monoclinic AcSr₂KS₄ [No. 10]
functional: r2SCAN+rVV10
electrons per atom (filled shells, K 3p): 6.0
band centre from the valence band top (filled shells, K 3p): -12.24 eV
electrons per atom (filled shells, Ac 6d): 1.8
electrons per atom (filled shells, Ac 5f): 0.5
band centre from the valence band top (filled shells, Ac 5f): -2.18 eV
electrons per atom (filled shells, S 3p): 5.2